Simulation summary

## tetragonal SnP
linear response in PBEsol results
λ$_{ep}$: 0.35

## PtTe2 [P-3m1]
linear response in PBEsol results
λ$_{ep}$: 0.33

## Th$_{2}$Sc [#139]
linear response in PBEsol results
λ$_{ep}$: 0.57

## Li$_{4}$Ba$_{3}$Bi$_{4}$ [#71]
linear response in PBEsol results
λ$_{ep}$: 0.20

## RhCuH2 [R-3m]
linear response in PBEsol results
λ$_{ep}$: 0.51

## PtCuBe$_{2}$ [#139]
linear response in r²SCAN results
λ$_{ep}$: 0.56

## Sr$_{2}$Cu$_{2}$Ga [#166]
linear response in PBEsol results
λ$_{ep}$: 0.33

## NaZr2Se3 [P-6m2]
linear response in PBEsol results
λ$_{ep}$: 0.47

## Y$_{2}$B$_{3}$C$_{2}$ [#65]
linear response in r²SCAN results
λ$_{ep}$: 0.53

## CuBe [Cmcm]
linear response in PBEsol results
λ$_{ep}$: 0.32

## LaY [I41/amd]
linear response in PBEsol results
λ$_{ep}$: 1.49

## Ti$_{3}$N$_{2}$H [#160]
linear response in PBEsol results
λ$_{ep}$: 0.43